- (0001)-oriented BaNi9P5 surface (space group P6_3/mmc, hexagonal), terminated by half a layer of Ba, with P beneath: r2SCAN displacement of surface barium atoms away from the middle of the slab -0.04 Å
- (20-1)-oriented Pt2SnSe6 surface (space group C2/m, monoclinic), Se-terminated, with 2 Se beneath: r2SCAN+rVV10 displacement of surface selenium atoms away from the middle of the slab 0.01 Å
- (001)-oriented SrZnSb2 surface (space group Pnma, orthorhombic), SrZnSb2-terminated, with SrZnSb2 beneath: r2SCAN+rVV10 displacement of surface strontium atoms away from the middle of the slab -0.24 Å, displacement of surface zinc atoms away from the middle of the slab -0.61 Å
- (10-14)-oriented AgRuF6 surface (space group R-3, rhombohedral), F-terminated, with F beneath: r2SCAN displacement of surface fluorine atoms away from the middle of the slab 0.05 Å
- defect chalcopyrite ZnGa2S4 (space group I-4), (100) surface, ending in half a plane of S over ZnGa2: r2SCAN displacement of surface sulfur atoms away from the middle of the slab 0.10 Å
- BaAg3Al2 (space group Cmcm), (001) surface, ending in half a plane of Al over BaAg3: r2SCAN displacement of surface aluminum atoms away from the middle of the slab -0.22 Å
- (10-2)-oriented BaMnFeF7 surface (space group P2_1/c, monoclinic), F-terminated, with F, F and F beneath: r2SCAN+U displacement of surface fluorine atoms away from the middle of the slab -0.20 Å
- SrCuSn2 (space group Cmcm), (001) surface, ending in SrCuSn2 over SrCuSn2: r2SCAN displacement of surface strontium atoms away from the middle of the slab 0.02 Å, displacement of surface copper atoms away from the middle of the slab -0.21 Å
- (100)-oriented FeTaTe3 surface (space group P2_1/m, monoclinic), Te-terminated, with Te and Te beneath: r2SCAN+rVV10 displacement of surface tellurium atoms away from the middle of the slab 0.02 Å
- (0001)-oriented LaY2Cu2Al7 surface (space group R-3m, rhombohedral), terminated by half a layer of Al, with Y beneath: r2SCAN displacement of surface aluminum atoms away from the middle of the slab -0.09 Å
- zinc-blende CuCl (space group F-43m), (110) surface, ending in half a plane of CuCl over CuCl: r2SCAN displacement of surface copper atoms away from the middle of the slab -0.90 Å, displacement of surface chlorine atoms away from the middle of the slab 0.19 Å
- (100)-oriented C12H12BN8Tl surface (space group P-1, triclinic), Tl-terminated, with H beneath: r2SCAN+rVV10 displacement of surface thallium atoms away from the middle of the slab -0.06 Å
- (010)-oriented Ca3Ga3Al2 surface (space group Cmcm, orthorhombic), terminated by 2 Ca, with 2 Ga beneath: r2SCAN displacement of surface calcium atoms away from the middle of the slab 0.03 Å
- (110)-oriented Ir3Sn7 surface (space group Im-3m, cubic), terminated by half a layer of Sn, with Ir beneath: r2SCAN displacement of surface tin atoms away from the middle of the slab -0.06 Å
- (100)-oriented LuNi4Cd surface (space group F-43m, cubic), terminated by half a layer of Cd, with 2 Ni beneath: r2SCAN displacement of surface cadmium atoms away from the middle of the slab -0.06 Å
- (11-20)-oriented CdAl4As4S surface (space group R3m, rhombohedral), CdAl4As4S-terminated, with CdAl4As4S beneath: r2SCAN displacement of surface cadmium atoms away from the middle of the slab -0.32 Å, displacement of surface aluminum atoms away from the middle of the slab -0.49 Å, displacement of surface arsenic atoms away from the middle of the slab 0.20 Å, displacement of surface sulfur atoms away from the middle of the slab 0.20 Å